Within r²SCAN, ZrSb12O20(211) surface in I23 is found to have a surface energy γ of 0.20 J m⁻².
Li3BP2O8 in P-1 (element: Li, temperature: 600, vacancies: 2) was studied in PET-MAD, by classical dynamics, where its log σ_ion (or upper bound) for Li from uMLIP MD at T = 600 K and 2% Li-site vacancy concentration equals -1.53 S/cm and its Li diffusion activation energy E_a (2% of Li sites vacant, MD with a universal MLIP) equals 0.46 eV.
defect chalcopyrite HgGa2Te4 in I-4 was studied in HSE, where its calculated minimum direct band gap equals 1.47 eV.
Cr3GeN(001) surface in P-421m was studied in r²SCAN, where its surface energy γ equals 1.43 J m⁻².
CuNa2P in Cmcm was studied in HSE, where its calculated minimum direct band gap equals 1.49 eV.
MnCo2Ga3 in P4/mmm was studied in r²SCAN, where its E_form equals -0.17 eV per atom.
defect chalcopyrite In2CdTe4(102) surface in I-4 was studied in r²SCAN+rVV10, where its surface energy γ equals 0.49 J m⁻².
NiSiO3 in C2/c was studied in spin-polarised G0W0@HSE06 (with r²SCAN+U's spin-orbit coupling added), where its energy separation between spin-up and spin-down conduction band minima from one-shot GW on HSE06 with spin-orbit interaction equals 0.00 eV, its QP band gap E_g (G0W0/HSE06, with SOC) equals 6.68 eV and its onset of unoccupied d states measured from E_C (G0W0+SOC, HSE06 starting point) equals 0.00 eV.